We ran ωB97M-V//r²SCAN+rVV10 on Ru(EtCp)2 adsorbed on α-cristobalite SiO2(101) with 2.4 OSiMe3 and 2.4 OH per nm² (coverage 0.61 per nm², intact) (remark: not checked against measurements; one of several forms of this termination) and found that its adsorption energy (negative if bound) is -0.75 eV.